Computed values

* Ca4Ti3SnSi4O20 (#2): r2SCAN meta-GGA mean atoms-in-molecules (AIM) charge on Ca 1.64 e, mean atoms-in-molecules (AIM) charge on Ti 2.40 e, mean atoms-in-molecules (AIM) charge on Sn 2.66 e, mean atoms-in-molecules (AIM) charge on Si 3.31 e, mean atoms-in-molecules (AIM) charge on O -1.48 e
* MgPd2Sb2 (#59): r2SCAN meta-GGA hyperbolic bandwidth 0.00 eV, ⟨ε2^inter⟩ (800–2500 nm) 42
* Y6PtIn2 (P-62m): r2SCAN meta-GGA modulus of elasticity in shear 27.6 GPa, tensile modulus 71.8 GPa, Poisson's ratio ν 0.30, calculated density 6.25 g/cm³, bulk modulus 59.7 GPa, universal anisotropy 0.55
* Ca5Ni2Sb (#140): r2SCAN meta-GGA wavelength of the dip in reflectivity 460 nm, R at the reflectance dip 37 %